| crystal | system | theory | remark | carbon 1s core-electron binding energy shift (ΔCEBE) from the C site with 3 H and one C as bonded neighbours in an isolated TEMAH molecule [eV] |
|---|---|---|---|---|
| ZrO2(-111) (monoclinic, hydroxylated, bridging OH at 4.5 nm⁻²) | C atom (in C9H24HfN3; bonded to 3 H and C; one of 3 alike) of the adsorbed product of the step O-H* + Hf(NEtMe)4 → O-Hf(NEtMe)3* + HNEtMe, coverage 0.75 per nm² | HSE06 ΔSCF on r²SCAN+rVV10 geometries | not checked against measurements; the product may have lower forms | -0.56 |